Calculated properties

formula  system  functional  d<sub>NN</sub>(Br–B) at q = +2 [Å]  magnitude of the Br displacement from its lattice site for defect charge +2 [Å]  d<sub>NN</sub>(Br–B) at q = +1 [Å]  magnitude of the Br displacement from its lattice site for defect charge +1 [Å]
zinc-blende BAs  Br replacing As  DD-RSH-CAM  2.26  0.05  2.19  0.07